| compound | symmetry | case | functional | mean atomic volume [Å3/atom] |
|---|---|---|---|---|
| monoclinic intermetallic CoNiCu₄Al₄ | Cm | - | CHGNet 0.3.0 (machine-learned potential) | 13.3 |
| CrPt2Cd | P4/mmm | -1.2% uniaxial strain along [110] | r²SCAN | 15.6 |